{"compound": "tetragonal Cu1 Nb1", "space_group": "P4/mmm, tetragonal", "method": "r²SCAN-L", "heat of formation [eV atom⁻¹]": 0.09}